Simulation summary

Q: What does PBE+D3(BJ) give for a phosphorus-on-selenium substitution (site 2 of 3) in Ga4Se3S (P3m1) (1 of 12 replaced)?
A: The substitution energy is 1.51 eV.

Q: What does DFT (LDA) give for a barium-on-potassium substitution in potassium lanthanum titanium oxide KLaTi2O6 (P4/mmm) (1 of 4 replaced)?
A: The substitution energy is -1.78 eV.

Task: estimate the LAK result for S substituting for C (site 1 of 2) in Hf5C3N2 (C2/m) (1 in 9) (remark: doubtful: it includes the strain energy of another functional's geometry).
Answer: substitution energy 0.37 eV

Task: estimate the DFT (r2SCAN) result for Sb substituting for Sn in SnGe (R-3m) (1 in 14) (remark: doubtful: it includes the strain energy of another functional's geometry).
Answer: substitution energy 0.05 eV